Computed values

crystal, system, functional, remark, "electron affinity from the bulk CBM, averaged over both surfaces [eV]"
Pca2_1 HfO₂ (100) slab in vacuum (6 cation layers), "bulk P along [001], 1 surface oxygen per face per 25 Å² cell replaced, each by 2 fluorine atoms", r²SCAN+rVV10, not checked against measurements; the k-mesh can miss a band edge, 3.31
a free-standing (100) film of 6 cation layers cut from polar orthorhombic (Pca21) ZrO2, "polar axis c, with 1 × (O replaced by NH) on each face per 26 Å² cell", HSE06 on r²SCAN+rVV10 geometries, not checked against measurements; sensitive to the arrangement of H; the k-mesh can miss a band edge, 2.01